Q: What does DFT (r2SCAN) give for Mg2NiRuAs2 (Ibam)?
A: The imaginary dielectric function ε_2 (interband only) at 0.5 eV is 38, the imaginary dielectric function ε_2 (interband only) at 0.75 eV is 24, the imaginary dielectric function ε_2 (interband only) at 1 eV is 21, the imaginary dielectric function ε_2 (interband only) at 1.25 eV is 21, the imaginary dielectric function ε_2 (interband only) at 1.5 eV is 11 and the imaginary dielectric function ε_2 (interband only) at 2 eV is 9.0.

Task: estimate the DFT (r2SCAN) result for Mg5Sn6 (C2/m).
Answer: imaginary dielectric function ε_2 (interband only) at 0.5 eV 55, imaginary dielectric function ε_2 (interband only) at 0.75 eV 32, imaginary dielectric function ε_2 (interband only) at 1 eV 17, imaginary dielectric function ε_2 (interband only) at 1.25 eV 11, imaginary dielectric function ε_2 (interband only) at 1.5 eV 16 and imaginary dielectric function ε_2 (interband only) at 2 eV 25

Q: What does DFT (r2SCAN) give for skutterudite LaPt4Ge12?
A: The imaginary dielectric function ε_2 (interband only) at 0.5 eV is 105, the imaginary dielectric function ε_2 (interband only) at 0.75 eV is 75, the imaginary dielectric function ε_2 (interband only) at 1 eV is 51, the imaginary dielectric function ε_2 (interband only) at 1.25 eV is 23, the imaginary dielectric function ε_2 (interband only) at 1.5 eV is 12 and the imaginary dielectric function ε_2 (interband only) at 2 eV is 16.

Task: estimate the DFT (r2SCAN) result for Ir2NiGe (Fmmm).
Answer: imaginary dielectric function ε_2 (interband only) at 0.5 eV 77, imaginary dielectric function ε_2 (interband only) at 0.75 eV 67, imaginary dielectric function ε_2 (interband only) at 1 eV 53, imaginary dielectric function ε_2 (interband only) at 1.25 eV 52, imaginary dielectric function ε_2 (interband only) at 1.5 eV 44 and imaginary dielectric function ε_2 (interband only) at 2 eV 26

Task: estimate the r2SCAN+rVV10 result for ordered Ba0.5Ca0.5IrSi (P4mm).
Answer: imaginary dielectric function ε_2 (interband only) at 3 eV 7.6 and imaginary dielectric function ε_2 (interband only) at 5 eV 5.4

Task: estimate the r2SCAN+rVV10 result for La3IrS2 (I4/mmm).
Answer: imaginary dielectric function ε_2 (interband only) at 0.5 eV 25, imaginary dielectric function ε_2 (interband only) at 0.75 eV 12, imaginary dielectric function ε_2 (interband only) at 1 eV 6.9, imaginary dielectric function ε_2 (interband only) at 1.25 eV 3.9, imaginary dielectric function ε_2 (interband only) at 1.5 eV 4.2 and imaginary dielectric function ε_2 (interband only) at 2 eV 6.3

Q: What does DFT (r2SCAN) give for YAu8Al4 (I4/mmm)?
A: The imaginary dielectric function ε_2 (interband only) at 3 eV is 9.5 and the imaginary dielectric function ε_2 (interband only) at 5 eV is 5.8.

Task: estimate the r2SCAN+rVV10 result for Ba2CaAu3Bi4 (P-4m2).
Answer: imaginary dielectric function ε_2 (interband only) at 3 eV 13 and imaginary dielectric function ε_2 (interband only) at 5 eV 6.2

Task: estimate the DFT (r2SCAN) result for CaLaNi2Ge4 (Amm2).
Answer: imaginary dielectric function ε_2 (interband only) at 3 eV 12 and imaginary dielectric function ε_2 (interband only) at 5 eV 8.9

Q: What does DFT (r2SCAN) give for YbPtP (P-6m2)?
A: The imaginary dielectric function ε_2 (interband only) at 3 eV is 7.9 and the imaginary dielectric function ε_2 (interband only) at 5 eV is 7.1.

Task: estimate the DFT (r2SCAN) result for Sc6GaTe3S2 (C2/m).
Answer: imaginary dielectric function ε_2 (interband only) at 0.5 eV 9.7, imaginary dielectric function ε_2 (interband only) at 0.75 eV 5.9, imaginary dielectric function ε_2 (interband only) at 1 eV 7.1, imaginary dielectric function ε_2 (interband only) at 1.25 eV 13, imaginary dielectric function ε_2 (interband only) at 1.5 eV 17 and imaginary dielectric function ε_2 (interband only) at 2 eV 10

Task: estimate the DFT (r2SCAN) result for SrNiGa6 (P4/mmm).
Answer: imaginary dielectric function ε_2 (interband only) at 3 eV 21 and imaginary dielectric function ε_2 (interband only) at 5 eV 6.8